First-principles data

Lu3LaAs4 (Cmmm, orthorhombic)
functional: HSE06
computed energy gap: 0.00 eV

Bi3SbS3 (P21/m), +2% biaxial strain in the (100) plane, other dimensions held
functional: r²SCAN-L
computed energy gap: 0.79 eV

C6Cl2N2S4 (P21/c)
functional: HSE06+D3(BJ)
computed energy gap: 1.29 eV

Zr2N2O (C2/m), +3% biaxial strain in the (100) plane
functional: HSE06
computed energy gap: 2.69 eV

Cd3Mg3S2Se4 (P3m1), -2% uniaxial strain along [11-20]
functional: CAM-B3LYP
computed energy gap: 4.81 eV

SnAl2GeO7 (Cm, monoclinic)
functional: r²SCANh
computed energy gap: 4.34 eV

Mo3V (Fm-3m, cubic), at 7.5 GPa
functional: HISS
computed energy gap: 0.00 eV

Al2InScO6 (Cm, monoclinic), on the lattice of InGaAl2O6
functional: PBEsol
computed energy gap: 3.01 eV

Cd2CoC10N4O8H14Cl4 (P-1, triclinic)
functional: HSE06
computed energy gap: 3.70 eV

Zn4AlGaO7 (P63/mmc), -3% biaxial strain in the (0001) plane
functional: PBEsol
computed energy gap: 1.04 eV

ordered In0.25Al0.75S (P63mc, hexagonal)
functional: HSE06+D3
computed energy gap: 2.23 eV

Al3Cu3Ru (R3m, rhombohedral), -1% uniaxial strain along [11-20]
functional: HSE06
computed energy gap: 0.00 eV

CoIn2 (Fddd)
functional: HSE06
computed energy gap: 0.00 eV

Mg5PbS6 (P3m1, trigonal)
functional: HSE06
computed energy gap: 2.19 eV

ordered PbHf0.5Zr0.5O3 (P4/mmm, tetragonal), on the lattice of Pb2HfTiO6
functional: evGW0@r²SCAN
computed energy gap: 2.63 eV

CoRh2 (Cm, monoclinic), spins 120° spiral
functional: PBEsol
computed energy gap: 0.00 eV

AlB5N5As (P-6m2)
functional: rev-vdW-DF2
computed energy gap: 0.00 eV

BaTa2As2O11 (R-3m)
functional: PBEsol
computed energy gap: 2.69 eV

C13H6F4O4S (P212121)
functional: WC
computed energy gap: 2.63 eV

PbSrK2Ge2O7 (P3, trigonal)
functional: PBEsol
computed energy gap: 3.36 eV

CaRb2Br4 (I4/mmm, tetragonal)
functional: LAK
computed energy gap: 4.64 eV

RbBrCl2 (R-3m, rhombohedral)
functional: GW (G₀W₀@PBE)
computed energy gap: 5.03 eV

Sr2TiPbO6 (R-3)
functional: r2SCAN
computed energy gap: 2.36 eV

ordered Pd2AgZn0.5Cd0.5 (P4/mmm, tetragonal)
functional: LDA
computed energy gap: 0.00 eV